Simulation summary

We ran transition-state theory on r2SCAN+rVV10 on a single Zr adatom on bare anatase TiO2(101) (remark: this method missed its lab check on barriers; the adatom is metastable, as it's lower once it enters or rearranges the surface; the program warned about an electronic state; assumes that the spin changes freely along the path) and found that its surface-diffusion hop rate per path, lowest-barrier direction, 25 °C is 9.4e-21 s⁻¹, its surface-diffusion hop rate per path, lowest-barrier direction, 100 °C is 3.5e-14 s⁻¹, its surface-diffusion hop rate per path, lowest-barrier direction, 250 °C is 1.1e-06 s⁻¹ and its surface-diffusion hop rate per path, lowest-barrier direction, 400 °C is 0.016 s⁻¹. We ran r2SCAN on an O atom (bonded to 2 Ga and 2 Zn; 3.50 Å from the defect) at interstitial H (charge -1; as a hydroxyl; nearest metals Zn at 2.3 Å, Zn at 2.5 Å, Zn at 2.5 Å, Zn at 2.6 Å and Ga at 2.9 Å) in amorphous mixed oxide of indium, gallium and zinc in the atomic proportions 1:1:4 (remark: such values missed their lab check; a learned potential made the glass; it may ionize in a larger cell; metals trap two of the electrons, and in HSE06 such forms are almost never as stable as charge +1; includes a lasting rearrangement of the glass) and found that its ¹⁷O QCC (C_Q) is -2.86 MHz and its quadrupolar asymmetry parameter ηQ is 0.25.